Calculations on Ca2Pd2Cd [Immm] with PBEsol yield a resistivity at 300 K of a square wire 8 nm wide of 14.4 μΩ cm.
With PBEsol, we obtain for L12 ZrAl3 [Pm-3m] a resistivity at 300 K of a square wire 8 nm wide of 20.8 μΩ cm.
Calculations on ReBe2 [Fd-3m] with PBEsol yield a resistivity at 300 K of a square wire 8 nm wide of 21.7 μΩ cm.
Calculations on LuIn2 [Cmmm] with PBEsol yield a resistivity at 300 K of a square wire 8 nm wide of 28.1 μΩ cm.